gas-phase dissociation ZrCl4(NMe3) → ZrCl4 + NMe3 by B2GP-PLYP-D3(BJ)//ωB97X-D3(BJ) (remark: not checked against measurements) → BDE at 0 K 1.14 eV
gas-phase dissociation In(EtCp)Me → InMe + EtCp by r²SCAN-D4//ωB97X-D3(BJ) (remark: not checked against measurements) → BDE at 0 K 1.20 eV
gas-phase dissociation Sr(C5Me5)2 → Sr(C5Me5) + C5Me5 by PBE0-D3(BJ)//ωB97X-D3(BJ) (remark: not checked against measurements) → BDE at 0 K 3.26 eV
the gas-phase dissociation BH2(NMe2) → BH2 + NMe2 by PBE0-D3(BJ)//ωB97X-D3(BJ) (remark: not checked against measurements) → BDE at 0 K 5.51 eV
gas-phase dissociation SnH2Et → SnH2 + C2H5 by ωB97M-V//ωB97X-D3(BJ) (remark: not checked against measurements) → BDE at 0 K 1.54 eV
gas-phase dissociation Si(OH)(OMe)3 → Si(OMe)3 + OH by r²SCAN-D4//ωB97X-D3(BJ) (remark: not checked against measurements) → BDE at 0 K 5.62 eV
TaF2(OH) → TaF(OH) + F (gas phase) by CCSD(T)//ωB97X-D3(BJ) (remark: not checked against measurements; a ground state's spin is unsure) → BDE at 0 K 6.66 eV
gas-phase dissociation nPrOH → CH3CH2CHOH + H, parent molecule: 1-propanol by CCSD(T)//ωB97X-D3(BJ) (remark: not checked against measurements) → BDE at 0 K 4.04 eV
gas-phase dissociation Mo(MeCp)(CO)(NO) → Mo(MeCp)(CO) + NO by r²SCAN-D4//ωB97X-D3(BJ) (remark: not checked against measurements; a ground state's spin is unsure) → BDE at 0 K 3.75 eV
LaFCl2 → LaFCl + Cl (gas phase) by B2GP-PLYP-D3(BJ)//ωB97X-D3(BJ) (remark: not checked against measurements) → BDE at 0 K 5.28 eV
AlH(CF3) → Al(CF3) + H (gas phase) by r²SCAN-D4//ωB97X-D3(BJ) (remark: not checked against measurements) → BDE at 0 K 2.13 eV
gas-phase dissociation MgH(vinyl) → MgH + C2H3 by ωB97M-V//ωB97X-D3(BJ) (remark: not checked against measurements) → BDE at 0 K 3.14 eV
VI3 → VI2 + I (gas phase) by r²SCAN-D4//ωB97X-D3(BJ) (remark: not checked against measurements) → BDE at 0 K 2.35 eV
SiF(NH2)3 → Si(NH2)3 + F (gas phase) by r²SCAN-D4//ωB97X-D3(BJ) (remark: not checked against measurements) → BDE at 0 K 6.86 eV
reaction Cu(CO)(g) → Cu(g) + CO(g) by PBE0-D3(BJ)//ωB97X-D3(BJ) (remark: not checked against measurements) → BDE at 0 K 0.54 eV
gas-phase dissociation PhOMe → C7H7O (SMILES [CH2]Oc1ccccc1) + H, parent molecule: anisole by r²SCAN-D4//ωB97X-D3(BJ) (remark: not checked against measurements) → BDE at 0 K 3.93 eV
the gas-phase dissociation AlMe(Me-amd) → AlMe + Me-amd, Me-amd: N,N'-dimethylacetamidinato by PBE0-D3(BJ)//ωB97X-D3(BJ) (remark: not checked against measurements) → BDE at 0 K 3.43 eV
gas-phase dissociation InH2(SiMe3) → InH(SiMe3) + H by B2GP-PLYP-D3(BJ)//ωB97X-D3(BJ) (remark: not checked against measurements) → BDE at 0 K 2.85 eV
the gas-phase dissociation Ta(NEtMe) → Ta + NEtMe by CCSD(T)//ωB97X-D3(BJ) (remark: not checked against measurements; an atom's spin-orbit lowering may be too small) → BDE at 0 K 3.54 eV
PH2Cl → PH2 + Cl (gas phase) by PBE0-D3(BJ)//ωB97X-D3(BJ) (remark: not checked against measurements) → BDE at 0 K 3.30 eV
MoO2Cl2 → MoOCl2 + O (gas phase) by CCSD(T)//ωB97X-D3(BJ) (remark: not checked against measurements; some of this molecule's thresholds have a large triples correction) → BDE at 0 K 6.17 eV
the gas-phase dissociation AuMe2(PMe3) → AuMe(PMe3) + CH3 by PBE0-D3(BJ)//ωB97X-D3(BJ) (remark: not checked against measurements) → BDE at 0 K 0.24 eV
gas-phase dissociation Pd(allyl)2 → Pd(allyl) + allyl by PBE0-D3(BJ)//ωB97X-D3(BJ) (remark: not checked against measurements) → BDE at 0 K 2.92 eV
gas-phase dissociation NiF(dmamp) → Ni(dmamp) + F, dmamp: 1-dimethylamino-2-methyl-2-propoxo by ωB97M-V//ωB97X-D3(BJ) (remark: not checked against measurements) → BDE at 0 K 5.29 eV
ZnFCl → ZnCl + F (gas phase) by PBE0-D3(BJ)//ωB97X-D3(BJ) (remark: not checked against measurements) → BDE at 0 K 4.99 eV
CH3CHF → C2H3F + H (gas phase), parent molecule: 1-fluoroethyl radical by r²SCAN-D4//ωB97X-D3(BJ) (remark: not checked against measurements) → BDE at 0 K 1.73 eV
the gas-phase dissociation WF5(OH) → WF5 + OH by PBE0-D3(BJ)//ωB97X-D3(BJ) (remark: not checked against measurements) → BDE at 0 K 4.06 eV
the gas-phase dissociation Ir(NMe2) → Ir + NMe2 by r²SCAN-D4//ωB97X-D3(BJ) (remark: not checked against measurements) → BDE at 0 K 2.93 eV
gas-phase dissociation SiH2(OMe) → SiH2 + OCH3 by PBE0-D3(BJ)//ωB97X-D3(BJ) (remark: not checked against measurements) → BDE at 0 K 3.72 eV
SiH3 + SiH3O dissociation channel of the isolated (SiH3)2O molecule by r²SCAN-D4//ωB97X-D3(BJ) (remark: not checked against measurements) → BDE at 0 K 5.14 eV
gas-phase dissociation Hf(OMe)4(OH2) → Hf(OMe)4 + H2O by r²SCAN-D4//ωB97X-D3(BJ) (remark: not checked against measurements) → BDE at 0 K 0.45 eV
gas-phase dissociation GaH(OMe)2 → Ga(OMe)2 + H by B2GP-PLYP-D3(BJ)//ωB97X-D3(BJ) (remark: not checked against measurements) → BDE at 0 K 3.33 eV